Within HSE06, La$_\text{Hf}$–C$_\text{O}$ in monoclinic HfO$_2$ (charge -2, spin 1/2, on the O site with 4 Hf at a mean 2.20 Å, about C1 symmetry, nucleus: Hf with 6 O at 2.09 to 2.26 Å and 1 C at 2.20 Å, 2.2 Å from the atom with the most spin) (remark: the isotropic part lacks core polarization) is found to have a ¹⁷⁷Hf Fermi contact hyperfine interaction of -22.1 MHz and a dipolar ¹⁷⁷Hf hyperfine coupling constant T (A∥ = a$_{iso}$ + 2T) of 0.85 MHz.